We ran r2SCAN meta-GGA on CaYCuTe2S [Cmcm] and found that its static dielectric constant is 18.0. When half-Heusler HfCoSb [F-43m] (at 600 K) is calculated with r2SCAN meta-GGA, the frequency below which heat is carried (50%) is 84 cm-1 and the frequency below which heat is carried (90%) is 166 cm-1. When Ba2 O10 W3 [No. 12] is calculated with r²SCAN+U, the magnetic moment is 0.00 μB/atom. When ordered Cd0.5Zn0.5SiP2 [No. 82] is calculated with r2SCAN meta-GGA, the largest shear thickness coupling k2 is 0.1 %, the largest clamped film e31f is 0.09 C/m² and the largest harvesting figure is 0.1 GPa.